[r2SCAN] divanadium nitride (V₂N) [P3̄1m], B bound to the N vacancy, the lowest of the inequivalent N sites, B next to 6 V (remark: not checked against measurements; the lowest interstitial has a host atom off its site, which may take a high barrier to reach; in the undisturbed crystal it would dissolve less, bind to vacancies more strongly and perhaps move faster): binding energy E_b between the vacancy and the B interstitial (zero-point vibrations omitted, positive if binding is favourable) = 2.09 eV, ZPE-corrected binding energy of interstitial boron to the vacancy (positive for attraction) = 2.09 eV
[r2SCAN+rVV10 on rescaled r2SCAN geometries] zirconium disilicide (ZrSi₂) [Cmcm], B bound to the Si vacancy, the lowest of the inequivalent Si sites, B next to 2 Si (remark: not checked against measurements): binding energy E_b between the vacancy and the B interstitial (zero-point vibrations omitted, positive if binding is favourable) = 3.09 eV, energy released when the vacancy captures an interstitial B atom (positive if exothermic, with r²SCAN zero-point correction) = 3.09 eV